When Pd5B2 on AlN(0001) is calculated with r2SCAN with HSE06 band edges (remark: this method failed its lab check), the electron barrier height is 2.84 eV and the hole barrier height is 2.76 eV. When SiO2 covered by Zn3Ta is calculated with r2SCAN with HSE06 band edges (remark: a learned potential made the glass; doubtful), the hole barrier height is 5.076 eV. We ran r2SCAN+rVV10 with HSE06 band edges on cubic TmAu (110) on a cubic Y3Al5O12 (110) substrate (remark: this method failed a lab check: a barrier's change between two metals on one substrate; 4f levels left out) and found that its electron barrier height is 1.15 eV and its hole barrier height is 5.10 eV. We ran r2SCAN+rVV10 with HSE06 band edges on monolayer ZrNCl on an Al (110) electrode (remark: this method failed a lab check: a barrier's change between two contacts, against spectra) and found that its electron barrier height is 0.159 eV and its hole barrier height is 2.723 eV. When hexagonal Ba4Ta2O9 (0001) on top of enargite-type Cu3PSe4 (110) is calculated with r2SCAN+rVV10, the work of separation per unit area is 0.77 J/m², the closest atomic contact across the interface is 1.97 Å and the interface dipole barrier is -2.67 eV. We ran r2SCAN+rVV10 with HSE06 band edges on P63/mmc BN(0001) on Pnna SnWO4(110) and found that its valence band lineup (BN measured from SnWO4) is -0.38 eV and its conduction band lineup (BN measured from SnWO4) is 3.36 eV. We ran r²SCAN on the HfC/InAlAs2 (001) metal-semiconductor junction and found that its interfacial energy γ is 1.02 J/m². When a film of Ru (0001) on ZrSiO4 (100) (zircon structure) is calculated with r2SCAN+rVV10, the interfacial separation is 2.03 Å. We ran r2SCAN with hybrid band edges on the GaN/Zn0.8Ga0.2O1.1 interface (remark: a learned potential made the glass) and found that its valence band lineup (GaN measured from Zn0.8Ga0.2O1.1) is 0.626 eV. We ran a dielectric-dependent hybrid + spin-orbit coupling on the KTaO3–BaxPb1−xSnO3 (x = 0.5) heterointerface, pseudomorphic on KTaO3(001) (remark: this method failed a lab check: barrier for electrons) and found that its conduction band lineup (Ba0.5Pb0.5SnO3 measured from KTaO3) is -0.316 eV. We ran r2SCAN+rVV10 on monolayer MoSe2 on a V (100) electrode (remark: the sheet didn't stay whole) and found that its Wad (unrelaxed) is 2.873 J/m², its interfacial spacing is 2.071 Å, its work function Φ of the contact is 3.875 eV and its E_vac(with sheet) − E_vac(without sheet) is 0.750 eV. We ran r2SCAN+rVV10 on perovskite LaLuO3 (111) on top of β-Mo2N (101), which rearranged (remark: it rests on a soft mode; an idealized interface; this method failed its lab check) and found that its reciprocal of the relaxed-ion interface capacitance per unit area is 1.3 m²/F and its ΔEOT in the static (relaxed-ion) limit is 0.4 Å.